DFT results

At the r²SCAN on r²SCAN+rVV10 geometries level, a freestanding (001)-oriented tetragonal Hf₀.₅Zr₀.₅O₂ (P42/nmc) thin film with a thickness of 6 cation layers (3.6 x 3.6 x 5.2 Å reference cell for hkl, interleaved Hf and Zr planes, top and bottom surfaces each with 2 HCl adsorbed per 26 Å² cell) (remark: not checked against measurements) shows a surface energy σ (mean of both faces, relative to the crystal and free HCl at 0 K) of -0.15 J/m^2, a total energy referenced to the bulk monoclinic (P21/c) crystal and isolated HCl molecules at T = 0 K of 72.7 meV per cation, a bulk energy of the parent phase with respect to monoclinic P21/c bulk of 113.7 meV per cation and a binding energy per adsorbed HCl relative to the pristine film (negative for favorable binding) of -1.264 eV. According to ωB97X-D3(BJ), gaseous [(LiH)2]⁻ (doublet, rearranged, anion of: lithium hydride dimer) (remark: the ion is at best metastable) has a minimum Hirshfeld spin population on any H atom of 0.00 and a maximum Hirshfeld net spin (α − β) at any one hydrogen centre of 0.02. According to r²SCAN-D4/SMD//B3LYP-D4 with no outer waters and a literature proton hydration energy, the acid–base equilibrium [Ru(C₂H₃N₃)(H₂O)₅]²⁺ ⇌ H⁺ + [Ru(C₂H₂N₃)(H₂O)₅]⁺ in aqueous medium (ligand, in any protonation state: 1,2,4-triazole) (remark: the same calculation in ωB97M-V/SMD missed its lab check; the method's mean absolute error on like measurements is 4.0 log units) has a pKa value at 25 °C of 6.7. At the PBEsol on rescaled r²SCAN geometries level, O bound to the N vacancy in NTa₂ (space group No. 162) (lowest in energy of the symmetry-distinct N sites, O–Ta coordination number 6) (remark: not checked against measurements) shows a ZPE-uncorrected E_bind(O_i–vacancy) with attraction taken as positive of 1.82 eV and an O–vacancy binding energy (relative to interstitial O, positive for attraction, with r2SCAN ZPE correction) of 1.82 eV. At the harmonic transition-state theory on RPBE//rev-vdW-DF2 level, CHOH_ads → COH_ads + H_ads on aluminum-terminated Al₃Ta(110) shows a log10 of the forward rate coefficient in s⁻¹ at 200 °C of 4.9, a log10 of the forward rate coefficient in s⁻¹ at 300 °C of 6.5, a log10 of the forward rate coefficient in s⁻¹ at 400 °C of 7.7 and a 300 °C reverse rate constant per site at unit coverages, log10(k/s⁻¹) of 10.4. At the HSE06+D3(BJ)//r²SCAN+rVV10 level, a 2-atom W cluster on bare α-Al2O3(0001) (unreacted with the surface) (remark: the same calculation in r2SCAN+rVV10 missed its lab check; the program warned about an electronic state; the heaped form may be barely stable, or a saddle) shows an energy of the heaped or upright form less the flat-lying form of 1.30 eV. According to RPBE + defect scattering theory, Ni(Al) in Al₃Ni₅ (space group No. 65) (Al(2b) site, setting with a < b) (remark: not checked against measurements) has an average residual resistivity per at.% over crystal directions, dilute limit of 11.6 μΩ cm per at.%. According to LAK, AuGeLu (space group No. 186) (structure optimized with r2SCAN) has a product of bulk resistivity and electron mean free path for current along a, with constant mean free path of 107 ×10⁻¹⁶ Ω m², a ρλ along the c axis at constant λ of 215 ×10⁻¹⁶ Ω m² and a resistivity times electron mean free path (same λ for all states, from the directional mean of the conductivity) of 129 ×10⁻¹⁶ Ω m². According to rev-vdW-DF2//r²SCAN+rVV10, the reaction Hf(NMe2)4 → Hf(NMe2)3* + NMe2* (Hf(NMe2)4 = tetrakis(dimethylamido)hafnium) at a full inhibitor layer of bis(dimethylamino)dimethylsilane (bound by SiMe2(NMe2)2 + H* → SiC4H12N* + C2H7N; 1.4 per nm²) on Cu₂O(100) with a bridging OH density of 5.6 nm⁻², as a model of the native oxide on Cu (surface cell area 1.43 nm²) (remark: not checked against measurements; from a constrained structure, not a true saddle) has a saddle-point energy relative to the isolated reactants of 1.31 eV and an Ea from the adsorbed state of 2.05 eV. According to ωB97M(2)//PBE0-D3(BJ), the gas-phase reaction Sn(iPr)4 → Sn(iPr)3 + iPr has a bond strength as the dissociation enthalpy at T = 298 K of 262.6 kJ mol⁻¹. At the r²SCAN with a full core hole level, an O atom (neighbours Zn at 1.88 Å (which has 4 O), Zn at 1.91 Å (4 O), In at 2.07 Å (5 O); 3.73 Å from the defect) at an O vacancy (charge 0; the missing O was bonded to 3 In; nearest metals In at 2.0 Å, Zn at 2.2 Å, In at 2.4 Å, In at 2.5 Å and In at 2.9 Å) in a-In–Ga–Zn–O with cation ratio In:Ga:Zn = 5:1:3 (1 eV broadening applied, energy calibrant: measured ZnO peak) (remark: not checked against measurements; a learned potential made the glass; the structure isn't a minimum in HSE06; it may ionize in a larger cell) shows an O K-edge absorption cross section at the 1st of 3 peaks of 1.03 Mb, an absolute height of the 2nd of 3 peaks in the oxygen K-edge absorption spectrum of 0.60 Mb and an O K-edge absorption cross section at the 3rd of 3 peaks of 0.36 Mb. According to r2SCAN, an O atom (neighbours Zn at 1.95 Å (which has 4 O), Zn at 1.98 Å (4 O), Zn at 2.02 Å (4 O), In at 2.27 Å (4 O); 2.96 Å from the defect) at an O vacancy (charge +1; the missing O was bonded to 2 In and 1 Zn; nearest metals Zn at 1.8 Å, In at 2.2 Å, In at 2.3 Å, Zn at 3.2 Å and Zn at 3.3 Å) in a-InZnO (In:Zn = 1:3) (remark: not checked against measurements; a learned potential made the glass; it may ionize in a larger cell; this form is never the stable one in HSE06) has an A_iso(¹⁷O) of -62.0 MHz, a smallest-magnitude ¹⁷O A-tensor principal component of -50.6 MHz, an oxygen-17 principal hyperfine parameter A of intermediate magnitude of -51.0 MHz and a ¹⁷O hyperfine principal value (largest in magnitude) of -84.4 MHz. According to harmonic transition-state theory on rev-vdW-DF2, the reaction of adsorbed HCl with adsorbed O to give adsorbed OH and adsorbed Cl on the Si-terminated (112) surface of tetragonal WSi₂ (remark: this method missed its lab check on barriers; the surface itself rearranges; a lower minimum lies just before the saddle) has a common logarithm of the rate constant of the forward reaction in s⁻¹ per site, at 200 °C and unit coverages of 12.4, a common logarithm of the rate constant of the forward reaction in s⁻¹ per site, at 300 °C and unit coverages of 12.2 and a common logarithm of the rate constant of the forward reaction in s⁻¹ per site, at 400 °C and unit coverages of 12.1. According to PBE0-D3(BJ), the gas-phase reaction GeH3(iPr) → GeH4 + propene (remark: not checked against measurements) has a reaction enthalpy at 298 K of 108.3 kJ mol⁻¹ and an entropy of reaction at 298 K and 1 bar of 143 J/(mol K). At the r²SCAN-D4/SMD//B3LYP-D4 level, the aqueous reaction of water with the InN model cluster InCl₂(H₂O)-NH₂ that breaks the In–N bond (hydrolyzed in pure water, 3 more waters included explicitly) (remark: this method missed its lab check; the change with temperature is unreliable; the metal has fewer neighbors than in many solids, so may react far more easily than its film; the metal may hold too few waters; ωB97M-V's barriers on metals are below measured ones) shows a per-bond log10 TST rate (rate in s⁻¹) in water alone at T = 80 °C of 4.8 and a per-bond log10 TST rate (rate in s⁻¹) in water alone at T = 160 °C of 5.9. At the r2SCAN level, the 30° partial dislocation of Shockley type in BP (space group No. 216) (Burgers vector 1/6⟨112⟩, line along ⟨110⟩, glide plane (111), core structure: glide set, with its core atoms paired along the line, dipole array with cores 15 Å apart) (remark: not checked against measurements) shows a θ_min at the B core of 88 degrees, a θ_max at the B core of 128 degrees, a minimum relative change in atomic Voronoi volume at the B core, relative to bulk of -6.2 % and an upper limit of the per-atom Voronoi volume change with respect to the perfect crystal, B core of 11.2 %. At the rev-vdW-DF2//r²SCAN+rVV10 level, the reaction In* + F* + HNMe2(g) → In(NMe2)* + HF(g) at a top In atom (originally bonded to 6 F) on (01-12) InF₃ (1.17 nm² supercell) (remark: not checked against measurements) shows an energy of reaction for ligand uptake of 0.18 eV. According to r²SCAN ΔSCF, Al on Ga's site next to interstitial Ga in β-Ga2O3 (space group C2/m) (charge +1, on the Ga site with 4 O at 1.84 to 1.87 Å, atom: Ga with 4 O at 1.95 to 2.05 Å, 1 Ga at 2.26 Å and 1 Al at 2.60 Å, part of the defect) (remark: such values missed their lab check, which had only other elements) has a Ga 2p core-level shift with respect to the site-averaged pristine bulk value of -0.32 eV, an initial-state contribution to the Ga 2p core-level shift relative to the average over Ga sites in the perfect crystal of 0.33 eV and a screening contribution to the Ga 2p binding-energy shift vs. the gallium site average in the pristine crystal of -0.65 eV. According to optB88-vdW//rev-vdW-DF2, AlH₂Cl(a) → AlHCl(a) + H(a) on the W(110) facet (remark: this method puts whole depositions too far uphill) has a reaction energy for separately adsorbed reactants and products of -0.14 eV. At the r2SCAN level, a Ga atom (neighbours O at 1.84, 1.85 and 1.89 Å; nearest metal Zn at 3.12 Å; 1.8 Å from the defect) with the most spin in its sphere at an O vacancy (charge +1; the missing O was bonded to 2 In, 1 Ga and 1 Zn; nearest metals Ga at 1.8 Å, Zn at 1.9 Å, In at 2.7 Å, In at 2.8 Å and Zn at 3.3 Å) in a-In–Ga–Zn–O with cation ratio In:Ga:Zn = 2:1:2 (remark: a learned potential made the glass; this form is never the stable one in HSE06) shows an atomic s spin population ρs in the PAW sphere of 0.048 electrons, a p-orbital spin population in the atom's PAW sphere of 0.064 electrons and a d spin density integrated over the atom's PAW sphere of 0.012 electrons. At the rev-vdW-DF2 with HSE06 band edges level, Ga(C) in C (space group No. 227) (chemical potentials referenced to the elemental phases) (remark: not converged with the cell's size; not checked against measurements) shows a formation energy with the Fermi level at midgap of 7.24 eV and a stable charge state q at midgap EF of -1 e. At the LAK on r²SCAN geometries level, an O atom (bonded to 2 In, 1 Ga and 1 Zn; 3.54 Å from the defect) at an O vacancy holding one H (charge -1; as H on metal; the missing O was bonded to 1 In and 3 Zn; nearest metals Ga at 1.5 Å, In at 1.8 Å, Zn at 2.5 Å, Zn at 2.6 Å and Zn at 3.3 Å) in a-In–Ga–Zn–O with cation ratio In:Ga:Zn = 1:1:4 (remark: such values missed their lab check; a learned potential made the glass; metals trap two of the electrons, and in HSE06 such forms are almost never as stable as charge +1) shows a nuclear quadrupole coupling constant C_Q of ¹⁷O of 2.63 MHz. At the r²SCAN with semicore states level, an In atom (bonded to 5 O at 2.04 to 2.21 Å) in a-In₂O₃ (no defects, quench #2) (remark: such values missed their lab check, which had only other elements; a learned potential made the glass) shows a ¹¹⁵In nuclear quadrupole coupling constant (C_Q) of -92 MHz. According to r2SCAN, one N atom replacing one O atom in amorphous In-Ga-Zn oxide (In:Ga:Zn atomic ratio 10:1:1) (3-fold O site, pre-defect bonds to In of 2.01/2.12/2.14 Å) (remark: a learned potential made the glass; not checked against measurements, and a related check on crystals missed; one site in one model) has a charge-state transition level (+/-) referenced to the VBM of 0.78 eV.